First-principles data

At the r2SCAN+rVV10 with HSE06 band edges level, LiCl (110) covered by Ce (111) shows an electron barrier of 2.50 eV.
At the r2SCAN with hybrid band edges level, the a-Al₀.₉B₀.₁O₁.₅/GaN heterojunction (remark: a learned potential made the glass; this method failed a lab check: barrier for electrons) shows an electron barrier of 2.645 eV.
At the r2SCAN+rVV10 with HSE06 band edges level, cubic GaAs (111)B with a hexagonal V₂AlC (0001) overlayer (remark: this method failed a lab check: a barrier's change between two metals on one substrate) shows an electron barrier of 0.68 eV and a hole barrier of 0.63 eV.
According to r2SCAN with HSE06 band edges, ZnSe (110) contacted by Mo₃Si (remark: this method failed a lab check: a barrier's change between two contacts on one III–V crystal; this method failed a lab check: a barrier's change between two nitrides or other such compounds on Si or Ge) has an electron barrier of 1.08 eV and a hole barrier of 1.21 eV.
At the r2SCAN+rVV10 with HSE06 band edges level, tetragonal BaTiO₃ (100) with a hexagonal TaB₂ (101̄2) overlayer (remark: this method failed a lab check: a barrier's change between two metals on one substrate) shows an electron barrier of 0.15 eV and a hole barrier of 3.14 eV.
At the r2SCAN+rVV10 with HSE06 band edges level, trirutile Bi₂MgO₆ (100) with a tetragonal Ti₅Si₄ (001) overlayer (remark: this method failed a lab check: a barrier's change between two metals on one substrate) shows an electron barrier of -1.08 eV and a hole barrier of 2.15 eV.
According to r2SCAN+rVV10 with HSE06 band edges, Fm-3m ThN(100) on R-3m B6As(10-11) (remark: this method failed a lab check: a barrier's change between two metals on one substrate) has an electron barrier of 1.91 eV and a hole barrier of 1.48 eV.
According to r2SCAN with HSE06 band edges, F-terminated diamond (100) contacted by Cu (remark: this method failed its lab check) has an electron barrier of 1.41 eV and a hole barrier of 3.89 eV.
At the r2SCAN+rVV10 with HSE06 band edges level, NaF (001) covered by Ir (111) shows an electron barrier of 5.06 eV.
According to r2SCAN with hybrid band edges, amorphous Zr0.7Ti0.3O2 on GaN (remark: a learned potential made the glass; this method failed a lab check: barrier for electrons) has an electron barrier of 1.056 eV.
According to r2SCAN+rVV10 with HSE06 band edges, R-3m Sb(01-15) on R-3 ZnPtF6(12-32) (remark: this method failed a lab check: a barrier's change between two metals on one substrate) has an electron barrier of 0.62 eV and a hole barrier of 3.64 eV.
According to r2SCAN+rVV10 with HSE06 band edges, hexagonal LaSeF (0001) with a rhombohedral Sb (0001) overlayer (remark: this method failed a lab check: a barrier's change between two metals on one substrate) has an electron barrier of -0.06 eV and a hole barrier of 2.51 eV.
According to r2SCAN with HSE06 band edges, SiGe (110) contacted by PtBi (remark: this method failed its lab check) has an electron barrier of 0.84 eV and a hole barrier of 0.19 eV.
According to r2SCAN+rVV10 with HSE06 band edges, La₂O₃ (0001) covered by W (110) has an electron barrier of 1.20 eV.
At the r2SCAN with HSE06 band edges level, TiZn3 on GaN(000-1) (remark: this method failed its lab check) shows an electron barrier of 1.22 eV and a hole barrier of 1.93 eV.
According to r2SCAN with hybrid band edges, the a-HfSnO₄/GaN heterojunction (remark: a learned potential made the glass; this method failed a lab check: barrier for electrons) has an electron barrier of 0.09 eV.
At the r2SCAN with HSE06 band edges level, c-BN (110) contacted by Ir (remark: this method failed its lab check) shows an electron barrier of 3.36 eV and a hole barrier of 2.42 eV.
At the r2SCAN with HSE06 band edges level, ZnO (101̄0) contacted by ScSe (remark: this method failed its lab check) shows an electron barrier of -0.39 eV and a hole barrier of 2.89 eV.
At the r2SCAN+rVV10 with HSE06 band edges level, monolayer MoS2 on Td-MoTe2 (remark: this method failed a lab check: a barrier's change between two contacts, against spectra) shows an electron barrier of 0.618 eV and a hole barrier of 1.46 eV.
At the r2SCAN+rVV10 with HSE06 band edges level, Fm-3m Cu(111) on Fddd RuAl2(111) (remark: this method failed a lab check: a barrier's change between two metals on one substrate) shows an electron barrier of 0.90 eV and a hole barrier of -0.31 eV.
At the r2SCAN with hybrid band edges level, amorphous Ti0.6La0.4O1.1N0.47 on GaN (remark: a learned potential made the glass; this method failed a lab check: barrier for electrons) shows an electron barrier of 0.689 eV.
According to r2SCAN+rVV10 with HSE06 band edges, Sn(100) on BaO(001) (rock salt structure) has an electron barrier of 0.94 eV.
According to r2SCAN+rVV10 with HSE06 band edges, Pnnm NiSb2(010) on I-4 Cu2ZnSnS4(001) (remark: this method failed a lab check: a barrier's change between two metals on one substrate) has an electron barrier of 0.69 eV and a hole barrier of 0.64 eV.
At the r2SCAN+rVV10 with HSE06 band edges level, the Pt (111)/single-layer SnSe₂ contact (remark: this method failed a lab check: a barrier's change between two contacts, against spectra) shows an electron barrier of 0.096 eV and a hole barrier of 1.339 eV.
At the r2SCAN+rVV10 with HSE06 band edges level, the CoSi₂ (111)/single-layer ZrNCl contact (remark: this method failed a lab check: a barrier's change between two contacts, against spectra) shows an electron barrier of 0.42 eV and a hole barrier of 2.461 eV.
At the r2SCAN+rVV10 with HSE06 band edges level, Fm-3m Ag(110) on Pmn21 Cu2CdSiS4(010) (remark: this method failed a lab check: a barrier's change between two metals on one substrate) shows an electron barrier of 0.99 eV and a hole barrier of 1.36 eV.
At the r2SCAN with HSE06 band edges level, Si (111) contacted by C₄₉-TiSi₂, with interfacial B (remark: this method failed its lab check) shows an electron barrier of 0.53 eV and a hole barrier of 0.59 eV.
At the HSE06 level, P_Si substitutional impurity at the TiSi(010)∥Si(110) interface (at a coverage of 1.59 × 10¹⁴ atoms cm⁻²) (remark: an idealized interface; the same calculation in r2SCAN failed its lab check) shows an electron barrier of 0.40 eV and a hole barrier of 0.75 eV.
At the r2SCAN+rVV10 with HSE06 band edges level, Pnma Ni2Si(100) on P3121 Te(10-10) (remark: this method failed a lab check: a barrier's change between two metals on one substrate) shows an electron barrier of 0.22 eV and a hole barrier of 0.19 eV.
At the r2SCAN with hybrid band edges level, the a-ZrO₂/single-layer WSe₂ heterojunction (remark: a learned potential made the glass; this method failed its lab check) shows an electron barrier of 1.111 eV and a hole barrier of 2.574 eV.
According to r2SCAN with HSE06 band edges, Ge (100) contacted by Sr₅Ge₃ has an electron barrier of 0.52 eV and a hole barrier of 0.14 eV.
According to r2SCAN with HSE06 band edges, InP (100) contacted by TiAl (remark: this method failed a lab check: a barrier's change between two contacts on one III–V crystal; this method failed a lab check: a barrier's change between two nitrides or other such compounds on Si or Ge) has an electron barrier of 0.15 eV and a hole barrier of 1.19 eV.